{"formula": "HfMnCoPt", "sg": "Pmmm", "xc": "PBEsol", "near-Fermi-level density of states (DOS, window half-width ≈ 0.2 eV) [states/eV per atom]": 0.620, "average Fermi velocity [10⁵ m/s]": 3.651, "DOS spin polarization near EF [%]": -65.26, "largest single-site spin moment (m_max) [μ_B]": 3.070, "element-resolved orbital moment for the most magnetic element [μ_B]": 0.013, "Voigt–Reuss–Hill shear modulus [GPa]": 85.39}
{"formula": "ordered SrRhGe0.5Si0.5", "sg": "P4mm", "case": "(001) biaxial strain, ε = -1%", "xc": "PET-OMat-S (machine-learned potential)", "mean atomic volume [Å³ per atom]": 24.7}